Simulation summary

compound	space group	system	functional	remark	work function [eV]
TaS2	-	sheet	r2SCAN	-	5.18
diarsenic tritelluride	-	substitutional S impurity at the As site (SAs) (3-fold site) in a sheet, 12.5% S	HSE06	doubtful: a missing or small moment may come from starting with too little spin, or none	5.15
BaAg2As2	I4/mmm	(100) surface, 4.5 Å film	PBE	doubtful	2.56
(0001) 4H-germanium surface	-	20.0 Å film, hydrogen-capped	PBE	-	4.33
(10$\bar{1}$0) TaMn$_2$ Laves phase surface	-	8.2 Å film	r2SCAN	doubtful	4.33
(0 1 0) WPSb surface	Cmc2$_1$, orthorhombic	18.1 Å film	r2SCAN+rVV10	-	4.89
CoNiO$_4$	P2/m, monoclinic	2D form, 1 layer	PBEsol	-	7.64
(0 1 0) Ta$_2$W$_3$Mo surface	Cmm2, orthorhombic	9.1 Å film	optB88-vdW	-	4.97